Computed values

crystal	space group	theory	result
Zr2NiZn16	R3m, no. 160	r2SCAN	Zn–Zn nearest-neighbor distance 2.47 Å; Ni–Zn nearest-neighbor distance 2.55 Å; Zr–Ni nearest-neighbor distance 2.87 Å; Zr–Zn nearest-neighbor distance 3.01 Å
C4H6N8S2	P21/c, no. 14	r2SCAN+rVV10	C–H nearest-neighbor distance 1.09 Å; N–N nearest-neighbor distance 1.29 Å; C–N nearest-neighbor distance 1.32 Å; C–S nearest-neighbor distance 1.75 Å
Na6HgBr6Cl2	Fm-3m	r2SCAN+rVV10	Hg–Br nearest-neighbor distance 2.83 Å; Na–Cl nearest-neighbor distance 2.89 Å
Ni(NO3)2	Pmn21	r2SCAN+U	N–O nearest-neighbor distance 1.22 Å; Ni–O nearest-neighbor distance 1.99 Å
Ba2LuInSe5	Cmc21	r2SCAN+rVV10	In–Se nearest-neighbor distance 2.52 Å; Lu–Se nearest-neighbor distance 2.70 Å; Ba–Se nearest-neighbor distance 3.25 Å
Mg6Cu2Ag	Immm	r2SCAN	Cu–Cu nearest-neighbor distance 2.38 Å; Mg–Cu nearest-neighbor distance 2.59 Å; Mg–Ag nearest-neighbor distance 2.84 Å
Nb2MnNi3	P63/mmc	r2SCAN	Ni–Ni nearest-neighbor distance 2.36 Å; Mn–Ni nearest-neighbor distance 2.42 Å; Nb–Ni nearest-neighbor distance 2.80 Å
Cs3BaSr2Br9	P-3m1	r2SCAN+rVV10	Sr–Br nearest-neighbor distance 2.94 Å; Ba–Br nearest-neighbor distance 3.12 Å; Cs–Br nearest-neighbor distance 3.88 Å
Ba2Ga7Sn	P-4m2, no. 115	r2SCAN	Ga–Ga nearest-neighbor distance 2.58 Å; Ga–Sn nearest-neighbor distance 2.77 Å; Ba–Ga nearest-neighbor distance 3.48 Å
BaNp(PO4)2	C2/c	r2SCAN+U	P–O nearest-neighbor distance 1.53 Å; Np–O nearest-neighbor distance 2.29 Å; Ba–O nearest-neighbor distance 2.74 Å
Li2CuRhF8	Cmmm, no. 65	r2SCAN	Cu–F nearest-neighbor distance 1.85 Å; Rh–F nearest-neighbor distance 1.90 Å; Li–F nearest-neighbor distance 1.95 Å
MgFeAlCr3O8	P1, no. 1	r2SCAN+U	Al–O nearest-neighbor distance 1.92 Å; Mg–O nearest-neighbor distance 1.95 Å; Cr–O nearest-neighbor distance 1.98 Å; Fe–O nearest-neighbor distance 1.99 Å
RbNiCoCl6	P312	r2SCAN+U+rVV10	Co–Cl nearest-neighbor distance 2.27 Å; Ni–Cl nearest-neighbor distance 2.39 Å; Rb–Cl nearest-neighbor distance 3.22 Å
Sc5Mg6Zr	Cmmm, no. 65	r2SCAN	Sc–Mg nearest-neighbor distance 3.08 Å; Mg–Zr nearest-neighbor distance 3.10 Å
La6Ir3Ga	P21/m, no. 11	r2SCAN	La–Ir nearest-neighbor distance 2.81 Å; La–Ga nearest-neighbor distance 3.23 Å
SnTaV3O12	R3c, no. 161	r2SCAN	V–O nearest-neighbor distance 1.68 Å; Ta–O nearest-neighbor distance 1.93 Å; Sn–O nearest-neighbor distance 2.02 Å